Computed values

Crystal, System, Theory, Remark, "Core-level Al 2p3/2 binding energy (from the vacuum level of the adsorbate-free surface, calibrated to one measured line) [eV]"
"bare, unpassivated (0001) surface of the α polymorph of Al₂O₃", "surface Al atom (bonded to 3 O, and to N of the adsorbate; 0.4 Å above the adsorbate-free surface's top heavy atom) beside intact adsorbed SiH2(NEt2)2, adsorbed at a surface density of 0.73 × 10¹⁴ per cm²", r²SCAN ΔSCF on r²SCAN+rVV10 geometries, "its lab check passed, but had no case like this; partly dissociated, with a bond stretched by over 18%; its calibration, in a metal, may not carry over", 78.34